Relaxed structures from a DFT study of the reaction Rh(C2H4)2* → Rh(C2H4)* + C2H4* on Al/Rh-terminated RhAl(110) precovered with 5.9 AlCl per nm²

They can include metastable forms and reference structures, such as a clean host or a free molecule. Learned potentials proposed many of the starting structures, and made any amorphous part.

A slab (Al38Cl6Rh32), relaxed in rev-vdW-DF2 with the first 32 atoms held:
76
Lattice="10.3569 0 0 -3.4523 9.7646 0 0 0 25" pbc="T T F"
Rh 0.863 1.221 6
Al 3.452 1.221 6
Rh 6.042 1.221 6
Al 8.631 1.221 6
Al 0 3.662 6
Rh 2.589 3.662 6
Al 5.178 3.662 6
Rh 7.768 3.662 6
Rh -0.863 6.103 6
Al 1.726 6.103 6
Rh 4.315 6.103 6
Al 6.905 6.103 6
Al -1.726 8.544 6
Rh 0.863 8.544 6
Al 3.452 8.544 6
Rh 6.042 8.544 6
Al 0 0 8.114
Rh 2.589 0 8.114
Al 5.178 0 8.114
Rh 7.768 0 8.114
Rh -0.863 2.441 8.114
Al 1.726 2.441 8.114
Rh 4.315 2.441 8.114
Al 6.905 2.441 8.114
Al -1.726 4.882 8.114
Rh 0.863 4.882 8.114
Al 3.452 4.882 8.114
Rh 6.042 4.882 8.114
Rh -2.589 7.324 8.114
Al 0 7.324 8.114
Rh 2.589 7.324 8.114
Al 5.179 7.324 8.114
Rh 0.868 1.217 10.193
Rh 6.041 1.218 10.246
Al 8.633 1.212 10.24
Rh 2.622 3.641 10.23
Al 0.005 3.668 10.204
Al 5.175 3.656 10.245
Rh 7.775 3.679 10.167
Rh -0.843 6.089 10.194
Al 1.732 6.097 10.238
Rh 4.296 6.118 10.224
Al 6.921 6.13 10.223
Al -1.76 8.522 10.224
Rh 0.874 8.517 10.211
Rh 5.987 8.582 10.236
Al 3.455 1.225 10.254
Al 3.455 8.543 10.273
Rh 7.755 7.319 12.245
Rh 2.562 0.011 12.284
Rh -0.851 2.426 12.262
Al 6.994 2.568 12.251
Rh 0.875 4.914 12.297
Rh 6.032 4.885 12.277
Al 1.657 9.653 12.285
Al 1.676 2.484 12.358
Al 3.49 4.823 12.371
Al 5.239 7.291 12.407
Al -0.085 7.352 12.404
Al -1.725 4.889 12.505
Rh 2.609 7.284 12.478
Al -3.431 9.744 12.455
Rh 7.668 0.034 12.576
Rh 4.38 2.327 12.604
Al 1.59 5.924 14.313
Al 3.062 1.026 14.353
Al 6.074 1.332 14.419
Al 8.727 1.692 14.379
Al 5.605 3.94 14.411
Al 3.558 8.332 14.508
Cl 5.008 7.605 15.874
Cl 2.12 9.503 15.977
Cl 2.478 1.381 16.333
Cl 9.188 1.628 16.435
Cl 1.403 5.893 16.402
Cl 5.122 4.171 16.454
